Computed values

r2SCAN on HSE06 geometries predicts that a C-for-O substitution complexed with an Y-for-Zr substitution in monoclinic zirconium dioxide (charge +2, spin 1/2, on the O site with 3 Zr at a mean 2.09 Å, about C1 symmetry, nucleus: Zr with 6 O at 2.04 to 2.32 Å and 1 C at 2.54 Å, 2.54 Å from the atom with the most spin) (remark: the sign means little, as η is near 1) has a quadrupolar coupling constant of ⁹¹Zr of 40.3 MHz.